First-principles data

When the reaction O-Ga(NMe2)2* + H2O → O-Ga(NMe2)(OH)* + HNMe2 (co-reactant's ligand exchange; following O-H* + Ga(NMe2)3 → O-Ga(NMe2)2* + HNMe2; the grafted Ga is bonded to one O and one OH of the surface) on α-cristobalite SiO2(101) with 4.9 single silanols per nm² (1.63 nm² cell) is calculated with r2SCAN+rVV10 (remark: charges from the smooth valence density), the Bader charge on the reacting Ga atom in the transition state is 1.76 e and the Bader charge on the reacting N atom in the transition state is -1.23 e. We ran RPBE on the Vac_S-Hᵢ associate in 2H-MoS₂ (2H polytype, at the measured lattice, charge -1, C3v symmetry, local vibrational mode: the highest of 2) and found that its harmonic frequency is 1090 cm⁻¹. We ran r2SCAN on Al-doped wurtzite CdS (P6₃mc) with Al on 1.39% of the Cd sites (2.8×10²⁰ cm⁻³) (periodically repeated neutral impurity, at the pure host's r2SCAN+rVV10 lattice constants, SOC not included) (remark: the same calculation in HSE06 missed its lab check) and found that its EF relative to the VB edge is 2.328 eV, its blue shift of the absorption edge is 0.759 eV, its optical (conductivity) effective mass of electrons is 0.305 mₑ and its bare plasma energy is 1.12 eV. When initially bare a-Al₂O₃ after replacement of 0.9 O/nm² with Br (2 Br per O replaced) (cell area 1.11 nm²) is calculated with r2SCAN+rVV10 (remark: a rebuilt layer, which a real surface needn't reach; from a provisional projection; one patch of a glass that a learned potential made), the mean ICOHP of the intact Al–O back bonds before modification, for surface Al bonded to 1 Br of the added atoms is -5.87 eV and the post-modification mean ICOHP of surviving back bonds to O at surface Al bonded to 1 added Br is -5.61 eV. When the reaction MoO2Br* → MoOBr* + O* on Mo/Si-terminated tetragonal MoSi2(110) is calculated with harmonic transition-state theory on rev-vdW-DF2 (remark: this method missed its lab check on barriers; only an estimate, as no saddle converged), the log10 of the rate constant of the forward reaction in s⁻¹ at 200 °C is 8.8, the log10 of the rate constant of the forward reaction in s⁻¹ at 300 °C is 9.4, the log10 of the rate constant of the forward reaction in s⁻¹ at 400 °C is 9.8 and the log₁₀(k_−1/s⁻¹), reverse step, per site with θ = 1 for each reacting adsorbate, T = 300 °C is 7.6. We ran optB88-vdW//rev-vdW-DF2 on the reaction (CH₃)₃CNH₂* → CH₃C(CH₂)(CH₃)NH₂* + H* on Ru(0001) precovered with 1.3 DMBD per nm² (1.59 nm² cell, dmbd: 2,3-dimethylbutadiene) (remark: the same calculation in rev-vdW-DF2 missed its lab check on clean surfaces' barriers; the clean surface's cell may differ in width) and found that its change in apparent activation energy relative to the clean surface, both measured from the gas phase is 0.28 eV. When a Si atom (bonded to 1 O at 1.69 Å, 1 N at 1.75 Å and 2 Si at 2.33 to 2.36 Å; bonded to the added O; 1.2 Å into the Si from the interface) at a regular Si-Si bond with added H and OH (charge 0; 1.0 Å into the Si from the interface) in a stack of nitrided SiO₂/Si(001) is calculated with r2SCAN ΔSCF on HSE06 geometries (remark: atoms' shifts narrowly missed their lab check; one small model of the interface; the frozen core made Si's shifts 12% too large in test molecules), the Si 2p chemical shift relative to the same atom in the absence of the defect is 0.73 eV. We ran r2SCAN on diffusion of the pair of substitutional Sb and a vacancy on Si sites in bulk C54 TiSi2 (remark: this method missed its lab check) and found that its Em is 0.89 eV. We ran r2SCAN ΔSCF on a Zn atom (neighbours O at 1.97, 1.98, 2.09 and 2.39 Å; H at 1.70 Å; nearest metal In at 3.07 Å; 1.7 Å from the defect) at interstitial H (charge -1; as H on metal; nearest metals Zn at 1.7 Å, Zn at 1.8 Å, In at 3.0 Å, Ga at 3.0 Å and In at 3.2 Å) in amorphous 2:1:2 indium-gallium-zinc oxide (remark: not checked against measurements; a learned potential made the glass; usually not the lowest form at this charge; without the cell's charged background, about 0.2 eV higher per unit of positive charge) and found that its Zn 2p BE shift vs. mean Zn BE of the defect-free film is -0.26 eV. When S migration by the interstitial mechanism in W (Pm-3n) (under 1 bar each of H2S and H2, as if the solution stayed dilute and no compound formed) is calculated with r2SCAN + harmonic transition-state theory (remark: not checked against measurements), the log10 P (permeability in atoms/m/s, T = 100 °C) is -48.7, the log10 P (permeability in atoms/m/s, T = 400 °C) is -18.2 and the log10 P (permeability in atoms/m/s, T = 800 °C) is -4.0. When Ir solute in Ti₂N (#136) (element-rich limits at μi = μi(pure element) or where a vacancy formation energy reaches zero, other compounds neglected) is calculated with r2SCAN (remark: this method missed its lab check), the equilibrium Ea for Ti-vacancy-assisted diffusion from the ground-state site, Ti-rich is 5.60 eV and the equilibrium activation energy for diffusion by the Ti vacancy mechanism, relative to its most stable site (N-rich limit) is 3.40 eV. We ran ωB97M-V//r2SCAN+rVV10 on adsorbed Si₂H₆ on β-Ga₂O₃(010) after fluorination to 2.9 terminal plus 8.7 bridging F per nm² (coverage 0.73 per nm², reacted: split into SiH2F (with F from the surface, on O) and SiH4 (unbound), 1 Si-H and 1 Si-Si bonds opened and 1 Si-H bond formed) (remark: not checked against measurements; the surface is metastable, as it has a lower form; other products may be lower) and found that its ΔE_ads, reactive, from the gas phase (exothermic < 0) is -1.23 eV. When an Au adatom on Al(110) is calculated with r2SCAN+rVV10 (remark: this method missed its lab check on barriers), the Ed (hopping, easiest direction) is 0.687 eV, the ΔE_hop, second easiest direction is 1.041 eV and the adatom–surface atom exchange barrier, Eex is 0.466 eV. When the aqueous cleavage of the Si-N bond of SiF2-NH in the ring SiF2NH(SiH2NH)3 (a cluster model of silicon nitride) by water (helped by H3PO4) (3 further explicit waters, etchant at 1 mol/L, associative path) is calculated with PBE0-D3(BJ)/SMD//B3LYP-D4 (remark: this method missed its lab check), the relative free energy ΔG of the adduct INT3 at 25 °C with the separated reactants as reference is 14.2 kJ/mol, the ΔG‡ of TS4 (H transfer) measured from the separated reactants at 25 °C is 27.9 kJ/mol, the ΔG(separated reactants → adduct Int4) at 25 °C is -12.7 kJ/mol, the Gibbs free energy of the fifth intermediate (adduct) relative to the separated reactants at 25 °C is -29.0 kJ/mol, the Gibbs energy at 25 °C of the sixth reaction intermediate (adduct) minus that of the separated reactants is 20.2 kJ/mol and the ΔG(TS7) vs. separated reactants, Si–O bond breaking, T = 25 °C is 44.2 kJ/mol. We ran PBEsol on HSE06 geometries on the point defect Pd_Si in β-Si₃N₄ (charge 0, spin 1, about C1 symmetry, nucleus: N with 2 Si at 1.68 to 1.69 Å and 1 Pd at 2.05 Å, 2.05 Å from the atom with the most spin) (remark: the ground state is unsure) and found that its isotropic ¹⁴N hfcc is 16.5 MHz, its axial part b of the ¹⁴N hyperfine interaction (A∥ = a_iso + 2b) is 5.60 MHz, its e²Qq/h (¹⁴N) is -2.12 MHz and its spin density integrated over the atom's Voronoi cell is 0.279 electrons. When the reaction GeH3C4H9(g) → GeH2C4H9* + H* (dissociative adsorption) at neighbouring atoms of two dimers in one row (bare Ge and bare Ge) on clean Ge(001)-(2×1) (surface supercell of 2.56 nm²) is calculated with transition-state theory on HSE06-D3(BJ)//r2SCAN+rVV10 (remark: r2SCAN+rVV10 missed its lab check on barriers; a state with two lone dangling bonds may have a lower, spin-polarized form), the log10(k/s⁻¹) from the adsorbed state at 300 °C is 6.7, the log10(k/s⁻¹) from the adsorbed state at 400 °C is 7.5 and the log10(k/s⁻¹) from the adsorbed state at 500 °C is 8.1.